Q: What does PET-MAD-S 1.6 (machine-learned potential) give for Sc4Au3Sn in R-3m?
A: The compression modulus is 89 GPa.

Q: What does DFT (LDA) give for BrIO2Y2 in P4mm?
A: The compression modulus is 40 GPa.

Task: estimate the DFT-PBEsol result for MgCdZnS3 (magnesium cadmium zinc sulfide) in Imm2.
Answer: compression modulus 66 GPa

Q: What does DFT (r2SCAN) give for Pt5Ga3 intermetallic in Pbam?
A: The compression modulus is 202 GPa.